Simulation summary

compound & space group & method & result \\
\hline
RbNa2Pu2O7 & Cmcm & r2SCAN meta-GGA & electron effective mass 4.20 mₑ \\
Th3WN6 & Cmc21 & r2SCAN meta-GGA & ΔE(VB1–VB2) 0.11 eV \\
Fe$_3$ZnSb$_{12}$ & R$\bar{3}$ & r2SCAN meta-GGA & average net Bader charge per Fe atom 0.06 e; average net Bader charge per Zn atom 0.20 e; average net Bader charge per Sb atom -0.03 e \\
Cs$_2$YbIBrCl$_2$ & I4mm & r2SCAN shifted to the HSE06 gap with spin–orbit coupling & n(0) 1.71; ion-clamped dielectric constant 2.93; refractive index at a wavelength of 589 nm 1.76; Δn(λ → ∞) 0.001; birefringence Δn at 589 nm 0.012; energy at which direct absorption first reaches 1 per micrometre 2.76 eV \\
FrAgO & I4/mmm & r2SCAN+rVV10 & distance to the convex hull 0.0 meV per atom; density ρ 7.03 g/cm3; ΔE$_f$ with SOC -0.842 eV per atom \\
K$_2$MnGeF$_6$ & R$\bar{3}$ & r2SCAN+U & net magnetic moment μ 0.00 μ_B/atom \\
ScZr2 & Cmcm & r2SCAN meta-GGA & width of the hyperbolic region 0.00 eV; average imaginary part of the interband relative permittivity (800–2500 nm) 38 \\
RbBaCrF6 & Imma & r2SCAN+U & absolute difference between majority- and minority-spin VBM energies 1.46 eV; opposite-spin conduction band edge above the CBM 1.34 eV \\
TlPbCeBr$_6$ & P$\bar{3}$1c & r2SCAN+U shifted to the HSE06 gap & ordinary index n$_o$ at 589 nm (E ⊥ c) 1.85; refractive index n$_c$ at 589 nm 1.82 \\
BaIr$_3$Ge$_2$ & P6/mmm & r2SCAN meta-GGA & width of the hyperbolic region 0.00 eV; average imaginary part of the interband relative permittivity (800–2500 nm) 35 \\
BaMg$_2$Ni$_9$ & R$\bar{3}$m & r2SCAN meta-GGA & Ba 5p electron count per atom (filled states) 5.9; band center ε_5p − E$_F$ of occupied Ba states -12.68 eV; Ni 3d electron count per atom (filled states) 8.9; band center ε_3d − E$_F$ of occupied Ni states -1.78 eV \\
Ca$_2$Ir$_3$Ga$_5$ & Ibam & r2SCAN meta-GGA & second-order elastic constant C$_{11}$ 166 GPa; second-order elastic constant C$_{12}$ 106 GPa; second-order elastic constant C$_{13}$ 75.4 GPa; second-order elastic constant C$_{22}$ 218 GPa; second-order elastic constant C$_{23}$ 94.5 GPa; second-order elastic constant C$_{33}$ 164 GPa \\
LaCr3(BO3)4 & R32 & r2SCAN+U & hole effective density of states (Nv) at room temperature 1.9e+20 cm⁻³; valence-band separation E$_{v1}$ − E$_{v2}$ within the VBM spin channel 0.09 eV; absolute VBM↑–VBM↓ separation 0.73 eV \\
rhombohedral perovskite LaCuO$_3$ & - & r2SCAN meta-GGA & bulk modulus B$_0$ 176 GPa \\
ScPdAuAl & F$\bar{4}$3m & r2SCAN meta-GGA & ε″ (interband, 3 eV) 7.0; ε″ (interband, 5 eV) 8.4 \\
EuPtSb & Pnma & r2SCAN meta-GGA & band center ε_5s − E$_F$ of occupied Sb states -9.96 eV; Sb 5p electron count per atom (filled states) 3.4; band center ε_5p − E$_F$ of occupied Sb states -3.39 eV \\